Ti2AlC (R-3m) | r2SCAN | phonon-limited resistivity at 300 K: 14.0 μΩ cm; vs expt.: Ti2AlC (MAX phase): resistivity = 36 μΩ cm (300 K, residual resistivity ratio 4.9)
RhHf2N2 (No. 139) | r2SCAN | phonon-limited resistivity at 300 K: 16.0 μΩ cm
Y2Fe17C3 (No. 166) | PBEsol | phonon-limited resistivity at 300 K: 94.0 μΩ cm
U2Ti (P6/mmm) | PBEsol + SOC | phonon-limited resistivity at 300 K: 66.0 μΩ cm
Rh2Cu3Zn3 (No. 47) | r2SCAN | phonon-limited resistivity at 300 K: 7.0 μΩ cm
ScNi2Ga (Fm-3m) | r2SCAN | phonon-limited resistivity at 300 K: 20.0 μΩ cm
paolovite (Pd2Sn) | PBEsol + SOC | phonon-limited resistivity at 300 K: 20.0 μΩ cm
SrPtGe (No. 198) | r2SCAN | phonon-limited resistivity at 300 K: 29.0 μΩ cm